Simulation summary

When an isolated pair of neutral B and Cr atoms (lowest electronic state found) is calculated with scalar-relativistic r2SCAN, the highest occupied molecular orbital (HOMO) energy at r = 0.8 Å is -3.33 eV, the highest occupied molecular orbital (HOMO) energy at r = 0.9 Å is -4.03 eV, the highest occupied molecular orbital (HOMO) energy at r = 1 Å is -3.84 eV, the highest occupied molecular orbital (HOMO) energy at r = 1.1 Å is -3.81 eV, the highest occupied molecular orbital (HOMO) energy at r = 1.2 Å is -3.76 eV and the highest occupied molecular orbital (HOMO) energy at r = 1.3 Å is -3.71 eV. We ran scalar-relativistic r2SCAN on the I + Hg system (two neutral atoms in free space) (lowest-energy electronic state found) and found that its highest occupied molecular orbital (HOMO) energy at r = 2.6 Å is -6.09 eV. When the Sc + As system (two neutral atoms in free space) (lowest-energy electronic state found) is calculated with scalar-relativistic r2SCAN, the highest occupied molecular orbital (HOMO) energy at r = 1.2 Å is -3.41 eV, the highest occupied molecular orbital (HOMO) energy at r = 1.3 Å is -3.05 eV, the highest occupied molecular orbital (HOMO) energy at r = 1.4 Å is -3.47 eV, the highest occupied molecular orbital (HOMO) energy at r = 1.5 Å is -3.77 eV, the highest occupied molecular orbital (HOMO) energy at r = 1.6 Å is -3.77 eV and the highest occupied molecular orbital (HOMO) energy at r = 1.8 Å is -3.94 eV. We ran scalar-relativistic r2SCAN on the Rb + Sn system (two neutral atoms in free space) (lowest-energy electronic state found) and found that its highest occupied molecular orbital (HOMO) energy at r = 2.2 Å is -2.66 eV, its highest occupied molecular orbital (HOMO) energy at r = 2.4 Å is -3.00 eV, its highest occupied molecular orbital (HOMO) energy at r = 2.6 Å is -3.16 eV and its highest occupied molecular orbital (HOMO) energy at r = 2.8 Å is -3.29 eV.